PBEsol gives Si: the Si(001) surface with 1 N, 1 O and 1 Si added, structure 14edc8 an E_rel (start = 0) of 0.13 eV.